Simulation summary

PBEsol gives Ag5Cl3I2 (Immm) an incompressibility of 52 GPa. PBE+D3(BJ) predicts that zinc-blende GaAs (F-43m) has an incompressibility of 67 GPa. Experimentally, it has a bulk modulus of 75 GPa (cubic).